r2SCAN meta-GGA run on near-interface V_N–F defect in the Al2O3/GaN(0001) stack, 0.9 Å into the GaN from interface 2, the N face, (000-1), of GaN against Al2O3 (remark: one site in one model; a lower state of another sort isn't counted; not checked against measurements) finished: binding energy of F relative to an interstitial F 5.1 Å into the GaN, E_F at the VBM of GaN (positive = bound) = 6.29 eV